{"compound": "reaction Ir(EtCp)(chd)* → Ir(cyclo[CH2CHCHCHCHCH])(EtCp)* + H* on Ir(111) precovered with 3.7 NH per nm²", "system": "1.61 nm² cell, chd: 1,3-cyclohexadiene", "method": "harmonic transition-state theory on optB88-vdW//rev-vdW-DF2", "remark": "the same calculation in rev-vdW-DF2 missed its lab check on clean surfaces' barriers; the layer has a lower arrangement that the search missed; the search may have missed a lower arrangement of the layer; any barrier to entering the layer is left out; may be too fast, as any rise to the separated fragments isn't counted", "log10(reaction probability per collision from the gas) at 300 °C, site blocking by the layer ignored": -3.3}